Computed values

HSE06 on r2SCAN geometries run on amorphous 1:4:1 indium-gallium-zinc oxide, Ga atom (bonded to 4 O; 3.25 Å from the defect) at an O vacancy holding one H (charge +1; as H on metal; the missing O was bonded to 1 In and 3 Ga; nearest metals Ga at 1.9 Å, Ga at 2.1 Å, Ga at 2.5 Å, In at 2.5 Å and Ga at 3.2 Å) (remark: such values missed their lab check; a learned potential made the glass) finished: quadrupole interaction constant C_Q of the ⁷¹Ga nucleus = 27.0 MHz
r2SCAN with semicore states run on amorphous In-Zn-O with In:Zn = 1:5, Zn atom (bonded to 4 O at 1.94 to 2.04 Å) (the lower in coupling of 2 such), defect-free quenched configuration #3 (remark: such values missed their lab check; a learned potential made the glass) finished: C_Q(⁶⁷Zn) = 10.4 MHz
HSE06 run on O vacancy with added H and OH near the interface of SiO2 on the polar faces of 4H-SiC, in a-SiO2 0.9 Å from interface 1, the Si-face 4H-SiC(0001)/a-SiO2 interface (remark: one site in one model) finished: net magnetic moment (spin only) in charge state -1 = 1 μ_B, max. Hirshfeld spin per atom (Si, q = -1) = 0.22 μ_B
r²SCAN run on amorphous Ga2O3, O atom (bonded to 3 Ga; 3.85 Å from the defect) at an O vacancy holding two H (charge 0; as two H on metals; the missing O was bonded to 3 Ga; nearest metals Ga at 1.8 Å, Ga at 1.9 Å, Ga at 2.0 Å, Ga at 2.8 Å and Ga at 3.2 Å) (remark: such values missed their lab check; a learned potential made the glass) finished: C_Q(¹⁷O) = 4.56 MHz, asymmetry parameter of the nuclear quadrupole interaction = 0.53
r2SCAN on HSE06 geometries run on theta-Al2O3 (C2/m), F_O-H_i pair, charge -1, spin 1/2, on the O site with 3 Al at a mean 1.83 Å, about C1 symmetry, nucleus: F with 3 Al at 1.88 to 2.02 Å and 1 H at 2.05 Å, part of the defect, 1.93 Å from the atom with the most spin (remark: this charge is never the stable one; in a test radical the isotropic part was over 25% off the all-electron value) finished: ¹⁹F isotropic hyperfine interaction A_iso = 840 MHz, axial component b of the fluorine-19 hyperfine interaction (A∥ = a_iso + 2b) = 50.7 MHz
HISS run on bixbyite In2O3, C_O, net magnetization 1 μB (q = +5), 0 μB (q = +4), metastable geometry for q = +4 (remark: it has rearranged away from the named sites; one charge is never the lowest (negative U); the same atoms are lower as another defect; an unsure charge correction; such values missed their lab check) finished: E_abs for electron photoemission to the conduction band from q = +4 (vertical) = 2.50 eV
HSE06 run on ordered Hf0.5Zr0.5O2 (P-1), Co_i, ordered alloy (remark: a lower state may be missing; this method missed its lab check) finished: highest stable charge q = 3 e, lower limit of the stable charge states = -1 e
BEEF-vdW on rescaled rev-vdW-DF2 geometries run on Zr substituting for one Si atom at a depth of 0.4 Å in Sc-terminated ScSi(010), b > a > c (remark: the same calculation in rev-vdW-DF2 missed its lab check on pure metals; not fully relaxed; reference state: run without spin, though it may be magnetic) finished: E_seg (vs. equivalent site 5.4 Å deep, negative when this site is preferred) = -0.70 eV
r2SCAN on HSE06 geometries run on C (Fd-3m), Mg on C's site next to a vacancy of C, charge -1, spin 3/2, about C2h symmetry, nucleus: C with 4 C at 1.53 to 1.55 Å, 2.41 Å from the atom with the most spin, mean of 4 alike, the lower in isotropic coupling's size of 2 such (remark: the ground state is unsure; in a test radical the isotropic part was over 25% off the all-electron value) finished: isotropic HFCC for ¹³C = 7.31 MHz, axial component b of the carbon-13 hyperfine tensor (A∥ = a + 2b) = 1.29 MHz
HISS run on V_O near the a-HfO2/1L-WS2 interface, 6.1 Å into the amorphous HfO2 from interface 1, total charge 0, reaction: the O vacancy + H2 → 2 H on its cations (remark: one path at one site in one model; the H2 is bound to the site; not checked against measurements) finished: energy of the initial state with respect to the neutral site plus free H2 = 0.32 eV, energy of the transition state with respect to the neutral site plus free H2 = 0.48 eV, final-state energy, EFS, with the bare neutral site and H2 in the gas phase as the energy zero = -1.42 eV
LAK on r2SCAN geometries run on amorphous 3:1:2 indium-gallium-zinc oxide, In atom (with a share of the trapped electrons; neighbours O at 2.20, 2.26, 2.28, 2.40 and 2.59 Å; nearest metal In at 2.90 Å; 2.02 Å from the defect) at an O vacancy (charge 0; the missing O was bonded to 4 In; nearest metals In at 2.0 Å, In at 2.1 Å, In at 2.2 Å, In at 2.6 Å and Ga at 3.5 Å) (remark: such values missed their lab check, which had only other elements; a learned potential made the glass; includes a lasting rearrangement of the glass) finished: nuclear quadrupole interaction constant C_Q(¹¹⁵In) = -189 MHz, asymmetry parameter of the nuclear quadrupole interaction = 0.35
dielectric-dependent range-separated hybrid r2SCAN run on freestanding 1T-SnS2 monolayer with one Si adatom (remark: at one charge the adatom has sunk in, nearly as a split interstitial; the same atoms are lower as another defect; such values missed their lab check) finished: (1+/2+) CTL above the VBM = 1.65 eV, (1+/2+) CTL below the CBM = 1.94 eV, vacuum-aligned ε(+2/+1) = -6.38 eV, (0/1+) CTL above the VBM = 2.38 eV, (0/1+) CTL below the CBM = 1.21 eV, vacuum-aligned ε(+1/0) = -5.65 eV
RPBE on rescaled rev-vdW-DF2 geometries run on Br in place of one N atom in the top plane of the N-terminated ε-TaN(10-11) surface, Br relaxes off the site (remark: the same calculation in rev-vdW-DF2 missed its lab check on pure metals) finished: E_f(Br_N) with μ_Br = E(HBr, g) − ½ E(H2) and μ_N = E(NH3, g) − 3/2 E(H2) = -0.19 eV, E_seg (vs. equivalent site 4.8 Å deep, negative when this site is preferred) = -7.74 eV
r²SCAN run on zinc-blende ZnS (F-43m), Ag on Zn's site next to Na on Zn's site, in its lowest form at each charge (remark: the pair may not be bound; not checked against measurements) finished: lowest eigenvalue of the elastic dipole tensor in charge state -2, with the Fermi level at the VBM (positive for lattice expansion) = 8.1 eV, middle principal elastic dipole moment at charge -2, Fermi level at VBM (sign convention: positive expands the crystal) = 10.1 eV, elastic dipole tensor, max. principal value (q = -2, EF at VBM, > 0 for expansion) = 10.2 eV
r2SCAN+rVV10 run on B3-type GaN with cation-site occupancies of 4.17% Be and 4.17% Ti, zero stress, one Ga44Be2Ti2N48 special quasirandom structure (SQS) finished: Bader charge of Ga (average) = 1.65 e, Bader charge of Ti (average) = 2.04 e, Bader charge of Be (average) = 1.73 e, Bader charge of N (average) = -1.67 e
r2SCAN ΔSCF run on amorphous 3:2:1 indium-gallium-zinc oxide, Ga atom (neighbours O at 1.91, 1.91, 1.92, 1.95 and 2.01 Å; nearest metal In at 3.08 Å), defect-free quenched configuration #5 (remark: not checked against measurements; a learned potential made the glass) finished: Ga 2p BE shift vs. mean Ga BE of the defect-free film = 0.10 eV